r²SCAN gives Al2 As1 Au5 Sr1 (Pmm2) a theoretical density of 11.30 g cm⁻³, an energy above the convex hull of competing phases of 57 meV per atom, an atomization energy per atom of 3.73 eV/atom and a DOS at EF of 0.21 per eV per atom.

r²SCAN gives Ba1 In1 Na1 O6 Te1 (P-6c2) a theoretical density of 5.66 g cm⁻³, an energy above the convex hull of competing phases of 105 meV per atom and an atomization energy per atom of 4.34 eV/atom.

r²SCAN predicts that clinopyroxene MgGeO3 (C2/c) has a theoretical density of 4.43 g cm⁻³, an energy above the convex hull of competing phases of -8 meV per atom and an atomization energy per atom of 5.17 eV/atom. Measurements on MgGeO3 (ilmenite, R-3) find a density of 4.97 g/cm³.

r²SCAN predicts that Hf1 O6 Th2 (P-3m1) has a theoretical density of 10.21 g cm⁻³, an energy above the convex hull of competing phases of 101 meV per atom and an atomization energy per atom of 7.88 eV/atom.

r²SCAN gives ScHf3N4 (Pm-3m) a theoretical density of 11.49 g cm⁻³, an energy above the convex hull of competing phases of 7 meV per atom, an atomization energy per atom of 7.29 eV/atom and a DOS at EF of 0.26 per eV per atom.

r²SCAN gives Ba3YWAs5 (P-1) a theoretical density of 5.47 g cm⁻³, an energy above the convex hull of competing phases of 92 meV per atom and an atomization energy per atom of 4.37 eV/atom.

r²SCAN gives As1 Mn1 Ru1 (P-62m) a theoretical density of 8.66 g cm⁻³, an energy above the convex hull of competing phases of -83 meV per atom, an atomization energy per atom of 4.52 eV/atom and a DOS at EF of 0.20 per eV per atom.

r²SCAN predicts that ordered Mg0.5Zn0.5S (I-42d) has a theoretical density of 3.03 g cm⁻³, an energy above the convex hull of competing phases of 27 meV per atom and an atomization energy per atom of 3.58 eV/atom.

r2SCAN+rVV10 gives Cu4 Sn1 Te4 (P-1) a theoretical density of 6.45 g cm⁻³, an energy above the convex hull of competing phases of 73 meV per atom, an atomization energy per atom of 3.40 eV/atom and a DOS at EF of 0.29 per eV per atom.

r²SCAN predicts that La1 Mn2 N1 P1 (Cmcm) has a theoretical density of 6.27 g cm⁻³, an energy above the convex hull of competing phases of -74 meV per atom, an atomization energy per atom of 4.81 eV/atom and a DOS at EF of 0.42 per eV per atom.

r²SCAN gives C1 N4 Zr2 (P63/mmc) a theoretical density of 4.73 g cm⁻³, an energy above the convex hull of competing phases of -74 meV per atom and an atomization energy per atom of 6.73 eV/atom.

r2SCAN+U+rVV10 gives As1 F1 O4 V1 (P2/c) a theoretical density of 5.14 g cm⁻³ and an energy above the convex hull of competing phases of 91 meV per atom.

r²SCAN predicts that Co9Si4B2 (I-42m) has a theoretical density of 7.39 g cm⁻³, an energy above the convex hull of competing phases of -4 meV per atom, an atomization energy per atom of 5.25 eV/atom and a DOS at EF of 0.28 per eV per atom.

r2SCAN+U predicts that Fe1 K1 O2 (I-42d) has a theoretical density of 3.35 g cm⁻³ and an energy above the convex hull of competing phases of 6 meV per atom.

r2SCAN+U+rVV10 predicts that Cl6 Fe2 Ni1 (Pnnm) has a theoretical density of 3.51 g cm⁻³ and an energy above the convex hull of competing phases of 31 meV per atom.

r²SCAN predicts that Al6 N3 O1 (C2/m) has a theoretical density of 3.06 g cm⁻³, an energy above the convex hull of competing phases of 93 meV per atom, an atomization energy per atom of 5.31 eV/atom and a DOS at EF of 0.14 per eV per atom.